Computed values

With PBEsol ΔSCF on r2SCAN+rVV10 geometries, we obtain for a surface Hf atom (bonded to 6 O, and to O of the adsorbate; 1.7 Å below the adsorbate-free surface's top heavy atom) beside adsorbed atomic O on monoclinic HfO$_{2}$(-111) hydroxylated to 2.3 bridged and 2.3 terminal OH groups/nm² (areal coverage of 0.76 per square nanometer) (remark: its lab check passed, but had no case like this; less sure for a transition metal in a compound) a binding energy offset of the hafnium 4f7/2 photoemission peak from the substrate's own peak of 0.05 eV.

With HSE06 (relaxed in HSE06), we obtain for O-site vacancy in a low-density amorphous InGaZnO$_{4}$ model (5.53 g/cm³) (N = 168 atoms, sample 3) (remark: a learned potential made the glass; not checked against measurements; corrected for the glass's own relaxation) a minimax barrier for long-range diffusion starting at the lowest-energy site, charge state +2 of 1.26 eV.